Calculated properties

- Ca$_4$Hf$_4$O$_{11}$ (space group Pm, no. 6): a search for hops corrected in HSE06 (with a learned potential, which alone relaxed some or all structures) copper interstitial migration energy along the most favorable pathway (HSE06) 2.347 eV
- double perovskite Ba$_2$NiMoO$_6$: a search for hops corrected in HSE06 (with a learned potential, which alone relaxed some or all structures) copper interstitial migration energy along the most favorable pathway (HSE06) 0.107 eV
- dinickel orthosilicate spinel: HSE06 (on a learned potential's structures, which DFT didn't relax again where its forces were small, with any size correction from that potential's own relaxations, and in HSE06's lattice) copper interstitial migration energy along the most favorable pathway (HSE06) 0.144 eV
- Ca3(BO3)2 (space group R-3c): a search for hops corrected in HSE06 (with a learned potential, which alone relaxed some or all structures) copper interstitial migration energy along the most favorable pathway (HSE06) 0.597 eV
- lithium vanadyl silicate (Li$_2$VSiO$_5$) (space group P4/nmm, no. 129): HSE06 (on a learned potential's structures, which DFT didn't relax again where its forces were small, with any size correction from that potential's own relaxations, and in HSE06's lattice) (remark: here with no correction for the supercell's size) copper interstitial migration energy along the most favorable pathway (HSE06) 0.421 eV
- tribarium silicate (Ba$_3$SiO$_5$) (space group I4/mcm, no. 140), ion: Cu, by: interstitial, directions: 1: a search for hops corrected in HSE06 (with a learned potential, which alone relaxed some or all structures) (remark: here with no correction for the supercell's size) copper interstitial migration energy along the most favorable pathway (HSE06) 0.853 eV
- chernovite-(Y) (yttrium orthoarsenate), ion: Cu, by: interstitial, directions: 1: a search for hops corrected in HSE06 (with a learned potential, which alone relaxed some or all structures) copper interstitial migration energy along the most favorable pathway (HSE06) 0.032 eV
- SrGeO3 (space group Pm-3m): HSE06 (on a learned potential's structures, which DFT didn't relax again where its forces were small, with any size correction from that potential's own relaxations, and in HSE06's lattice) (remark: here with no correction for the supercell's size) copper interstitial migration energy along the most favorable pathway (HSE06) 1.035 eV
- CaMg$_2$Sc$_2$O$_6$ (space group Cmcm, no. 63), ion: Cu, by: interstitial, directions: 1: a search for hops corrected in HSE06 (with a learned potential, which alone relaxed some or all structures) copper interstitial migration energy along the most favorable pathway (HSE06) 1.915 eV
- gamma-tellurium(IV) oxide, ion: Cu, by: interstitial, directions: 1: a search for hops corrected in HSE06 (with a learned potential, which alone relaxed some or all structures) copper interstitial migration energy along the most favorable pathway (HSE06) 0.57 eV
- CoTi2O5 (space group Cmcm), ion: Cu, by: interstitial, directions: 1: a search for hops corrected in HSE06 (with a learned potential, which alone relaxed some or all structures) copper interstitial migration energy along the most favorable pathway (HSE06) 0.931 eV
- Ce$_3$GeO$_8$ (space group I$\bar{4}$2m, no. 121), ion: Cu, by: interstitial, directions: 1: a search for hops corrected in HSE06 (with a learned potential, which alone relaxed some or all structures) (remark: here with no correction for the supercell's size) copper interstitial migration energy along the most favorable pathway (HSE06) 0.651 eV